Calculated properties

At the PET-OMAD-S (machine-learned potential) level, Ag$_{4}$Pd$_{2}$InSb in Immm, orthorhombic (remark: doubtful: the cell and its end members may not have kept one structure) shows a mixing energy relative to Ag$_{6}$InSb and Pd$_{6}$InSb in the I4/mmm structure of -38.55 meV atom⁻¹. At the optB86b-vdW level, Ag$_{3}$Pd$_{3}$InSb in Imm2, orthorhombic (remark: doubtful: it includes the strain energy of another functional's geometry) shows a mixing energy relative to Ag$_{6}$InSb and Pd$_{6}$InSb in the I4/mmm structure of -61.16 meV atom⁻¹.